Simulation summary

a Σ13(510) grain boundary in W with P in hole 1 by r²SCAN (on a learned potential's structure, mesh ang: 32) -> per-defect segregation energy -3.27 eV